Formula & Space group & Case & Functional & Remark & Result \\
\hline
monoclinic C$_{6}$Hf$_{3}$NbTi$_{2}$ & C2/m & neutral Hf antisite on the Ti site (Hf$_{\mathrm{Ti}}$), 24-site supercell & r2SCAN+SOC & - & density of states within about 0.4 eV of the Fermi level 0.180 states/eV per atom \\
Zr6RhSn & Pm-3 & Cu substituting for Rh, 1 in 4 & r2SCAN meta-GGA & - & density of states within about 0.4 eV of the Fermi level 1.012 states/eV per atom \\
trigonal AgIn$_{3}$La$_{3}$Rh$_{2}$ & P31m & neutral Rh antisite on the La site (Rh$_{\mathrm{La}}$), 27-site supercell & HSEsol & doubtful: the average over energy may be far from the value at the Fermi level itself, and can even change the other way & density of states within about 0.4 eV of the Fermi level 0.487 states/eV per atom \\
Ca2MgPd3As4 & P-4m2 & Pt substituting for Pd (4-fold site), 1 in 12 & optB88-vdW & - & density of states within about 0.4 eV of the Fermi level 0.360 states/eV per atom \\
hexagonal Au$_{2}$MgScSi$_{2}$ & P-6m2 & neutral Au antisite on the Sc site (Au$_{\mathrm{Sc}}$), 24-site supercell & DFT (PBEsol) & - & density of states within about 0.4 eV of the Fermi level 0.299 states/eV per atom \\
monoclinic Cu$_{3}$Ni$_{2}$Y$_{2}$ & C2/m & - & r2SCAN meta-GGA & - & density of states within about 0.4 eV of the Fermi level 0.565 states/eV per atom \\
tetragonal AlAs$_{2}$GaNi$_{10}$ & I4/mmm & - & r2SCAN meta-GGA & - & density of states within about 0.4 eV of the Fermi level 0.396 states/eV per atom; energy of mixing from Ni5GaAs and Ni5AlAs in the P4/mmm structure 0.880 meV/atom \\
L10 IrTa & - & substitutional Nb impurity at the Ta site (Nb$_{\mathrm{Ta}}$), 25% Nb doping & DFT-LDA & - & density of states within about 0.4 eV of the Fermi level 0.751 states/eV per atom \\
monoclinic PdPt$_{2}$Se$_{2}$Te$_{4}$ & Cm & - & HSE06+D3(BJ) & - & density of states within about 0.4 eV of the Fermi level 0.268 states/eV per atom; energy of mixing from Pt2PdTe6 and Pt2PdSe6 in the P-31m structure 13.40 meV/atom \\
hexagonal Al$_{3}$Ta$_{4}$ & P6/mmm & - & r2SCAN meta-GGA & - & density of states within about 0.4 eV of the Fermi level 0.699 states/eV per atom \\
tetragonal O$_{6}$Ta$_{2}$Ti & P4$_{2}$/mnm & neutral vacant Ta site (Vac$_{\mathrm{Ta}}$), 36-site supercell & DFT (PBEsol) & - & density of states within about 0.4 eV of the Fermi level 0.374 states/eV per atom; net spin moment of the cell 0.000 μB; largest spin moment on one atom 0.000 μB \\
ScHf4N5 & R-3m & neutral N vacancy (site 2 of 3), 30-atom cell & DFT (PBEsol) & - & density of states within about 0.4 eV of the Fermi level 0.277 states/eV per atom \\
tetragonal NbO$_{4}$V & I-4m2 & substitutional Sn impurity at the Nb site (Sn$_{\mathrm{Nb}}$), 11.1% Sn doping & r2SCAN meta-GGA & - & density of states within about 0.4 eV of the Fermi level 0.319 states/eV per atom; spin polarisation near the Fermi level 93.20 %; net spin moment of the cell 16.99 μB; largest spin moment on one atom 1.589 μB \\
hexagonal InSc$_{2}$Se & P6$_{3}$/mmc & substitutional Fe impurity at the In site (Fe$_{\mathrm{In}}$), substitution level 1/8 & r2SCAN meta-GGA & - & density of states within about 0.4 eV of the Fermi level 0.536 states/eV per atom; spin polarisation near the Fermi level 1.20 %; net spin moment of the cell 0.329 μB; largest spin moment on one atom 2.718 μB \\
UAl3 & Pm-3m & Sn substituting for Al, 1 in 24 & AM05+SOC & not the ground state & density of states within about 0.4 eV of the Fermi level 1.537 states/eV per atom; largest spin moment on one atom 1.457 μB; largest orbital moment on one atom, in size 1.625 μB \\
tetragonal InSe$_{4}$Y$_{8}$ & I4/m & - & r2SCAN meta-GGA & - & density of states within about 0.4 eV of the Fermi level 0.626 states/eV per atom \\
tetragonal Ir$_{2}$Pt & I4/mmm & substitutional Ni impurity at the Pt site (Ni$_{\mathrm{Pt}}$), substitution level 1/9 & HSE06 hybrid DFT & - & density of states within about 0.4 eV of the Fermi level 0.786 states/eV per atom; spin polarisation near the Fermi level 5.01 %; largest spin moment on one atom 1.248 μB \\
Zr2Fe3Ni & P63/mmc & - & DFT (PBEsol) & doubtful & density of states within about 0.4 eV of the Fermi level 1.050 states/eV per atom; largest spin moment on one atom 1.417 μB \\
monoclinic Si$_{4}$Ta$_{3}$Ti$_{3}$ & C2 & substitutional Sb impurity at the Si site (Sb$_{\mathrm{Si}}$) (site 3 of 3), substitution level 1/12 & HISS & - & density of states within about 0.4 eV of the Fermi level 0.250 states/eV per atom \\
trigonal AsB$_{6}$N$_{3}$P$_{2}$ & P3m1 & neutral vacant N site (Vac$_{\mathrm{N}}$) (site 3 of 3), 48-site supercell & r2SCAN meta-GGA & - & density of states within about 0.4 eV of the Fermi level 0.073 states/eV per atom \\
HfNiZn11 & P-1 & - & HISS & - & density of states within about 0.4 eV of the Fermi level 0.223 states/eV per atom \\
Cu8SiGe & P4/m & - & HSE06 hybrid DFT & - & density of states within about 0.4 eV of the Fermi level 0.195 states/eV per atom; highest zone-centre vibration of the computed cell 271.2 cm⁻¹ \\
B2 iron monosilicide & - & substitutional Ti impurity at the Si site (Ti$_{\mathrm{Si}}$), substitution level 1/16 & optB88-vdW & doubtful: the average over energy may be far from the value at the Fermi level itself, and can even change the other way & density of states within about 0.4 eV of the Fermi level 0.510 states/eV per atom \\
trigonal CNSc$_{3}$Sn & P-3m1 & - & r2SCAN meta-GGA & doubtful & density of states within about 0.4 eV of the Fermi level 0.346 states/eV per atom \\